PBE+D3(BJ) gives Mo2Se3Te (space group P3m1) (-1.2% equibiaxial strain in (0001)) a volume of 20.4 Å³ per atom.